compound, space group, case, method, remark, result
ordered ZrTe0.5S0.5, Pmc2_1, -, DFT (LDA), -, formation energy -1.28 eV/atom
MnGa, P2_13, -, optB86b-vdW, -, calculated band gap 0.00 eV
CoAu5, Cmmm, -, DFT-PBEsol, not the ground state, density of states within about 0.2 eV of the Fermi level 0.900 states/eV per atom; spin polarisation near the Fermi level -66.94 %; shear modulus (Hill average) 26.23 GPa; Young's modulus (Hill average) 74.88 GPa; largest spin moment on one atom 1.792 μB; Poisson's ratio (Hill average) 0.427
ordered AlP0.75As0.25, P-4m2, [100] axis strained uniaxially by -0.8%, DFT-r2SCAN, -, lowest optical phonon at the zone centre (negative if imaginary) 102.5 cm⁻¹; mean lattice thermal conductivity at 300 K 54.82 W/(m K); lattice thermal conductivity across the c axis at 300 K 62.30 W/(m K); lattice thermal conductivity along the c axis at 300 K 39.87 W/(m K); mean lattice thermal conductivity at 300 K with a single isotope of each element 54.82 W/(m K)
As2SO, P-1, -, DFT (LDA), doubtful: it includes the strain energy of another functional's geometry, formation energy -0.41 eV/atom
Zr6PtZn, Pm-3, -, DFT-r2SCAN, -, density 8.213 g/cm³; mean distance to the nearest neighbour 2.784 Å; lattice constant a 5.466 Å; mean distance from the Zn site to its 12 nearest neighbours 3.065 Å
LaAuAl5, P4/mmm, -, LDA (VWN)+SOC, -, density of states within about 0.2 eV of the Fermi level 0.337 states/eV per atom
Al2Se5, I4/m, [100] axis strained uniaxially by -1%, DFT-PBEsol, -, static dielectric constant 19.9
Mn4Co4BiSb3, P-43m, -, DFT-r2SCAN, doubtful, magnetic moment 1.04 μB/atom
ScTiNi2, P4/mmm, -, r2SCAN+rVV10, -, density of states within about 0.2 eV of the Fermi level 0.856 states/eV per atom; mean Fermi velocity 3.616 10⁵ m/s
RbGaH4, F-43m, "(111) biaxial strain, ε = +1%", SevenNet-l3i5+D3(BJ) (machine-learned potential), -, "energy relative to the unstrained cell 0.264 meV/atom; mean in-plane stress, positive in tension 0.243 GPa"
PVO4, I4_1/amd, -, DFT-PBEsol, -, magnetic moment 0.33 μB/atom